According to r²SCAN, a complex of Cu replacing Ga and Si replacing Ga (Cu$_{\mathrm{Ga}}$–Si$_{\mathrm{Ga}}$) in zinc-blende gallium arsenide (F-43m) (charge -1, atom: As with 1 Cu at 2.37 Å, 1 Si at 2.37 Å and 2 Ga at 2.46 Å, 2.4 Å from the defect) has a Bader charge of As (ground state) of -0.66 e and a change in the Bader charge of As (from the perfect crystal) of 0.01 e.
At the r²SCAN on r²SCAN+rVV10 geometries level, a surface As atom (bonded to 2 Ga and In, and to C of the adsorbate; 0.4 Å below the adsorbate-free surface's top heavy atom) beside intact adsorbed hexafluoroacetylacetone (enol) on clean (110) surface of In$_{0.5}$Ga$_{0.5}$As (coverage 0.69 per nm²) (remark: the alloy is an ordered stand-in) shows a Bader charge of As (ground state) of -0.35 e and a Bader charge of As (with the core hole, counting its charge) of -0.48 e.